First-principles data

formula, space group, method, plasma energy ħω_p [eV], rms Fermi velocity ⟨v_F²⟩^(1/2) [×10⁵ m/s], product of resistivity and mean free path [×10⁻¹⁶ Ω m²], minimum plasma energy ħω_p [eV], maximum Drude plasma frequency [eV], product of bulk resistivity and mean free path (ρ0λ) along the optimal axis [×10⁻¹⁶ Ω m²]
Y-Ni-In compound YNiIn2, "Cmcm, No. 63", r²SCAN, 3.63, 5.07, 20.2, 2.88, 4.35, 14.2